DFT results

crystal; symmetry; method; lowest zone-center optical phonon frequency (negative if imaginary) [cm⁻¹]; average electronic part of the relative permittivity; n_∞ (orientational average); birefringence n_∥ − n_⊥ relative to the optic axis
tetragonal YSi2TaO8; I-4m2, No. 119; LDA; 106.9; 4.171; 2.042; 0.077